Simulation summary

With PW91, we obtain for C40 niobium disilicide an average DOS within approximately ±0.2 eV of the Fermi level of 0.388 states/eV per atom. With LDA, we obtain for Mo3Ag (Pm-3m) an average DOS within approximately ±0.2 eV of the Fermi level of 0.598 states/eV per atom, a mean Fermi velocity ⟨vF⟩ of 6.413 10⁵ m/s, a shear modulus (VRH average) of 103.2 GPa, a Young's modulus (Voigt–Reuss–Hill average) of 273.5 GPa, a second-order elastic constant C11 of 324.2 GPa and a second-order elastic constant C12 of 228.6 GPa. Calculations on cubic titanium carbide (+1.6% biaxial strain in the (001) plane) with GGA-PBEsol yield an average DOS within approximately ±0.2 eV of the Fermi level of 0.152 states/eV per atom, a mean Fermi velocity ⟨vF⟩ of 5.635 10⁵ m/s, a free-carrier plasma energy averaged over all directions of 3.544 eV, an in-plane Drude plasma frequency of 3.567 eV, a free-carrier plasma energy in the c direction of 3.499 eV and a direction-averaged ρλ of 23.85 10⁻¹⁶ Ω m². With revPBE, we obtain for tetragonal diplatinum silicide (-3% biaxial strain in the (001) plane) an average DOS within approximately ±0.2 eV of the Fermi level of 0.254 states/eV per atom, a mean Fermi velocity ⟨vF⟩ of 11.24 10⁵ m/s, an elastic strain energy of 32.05 meV/atom and an average in-plane stress (tensile positive) of -10.78 GPa.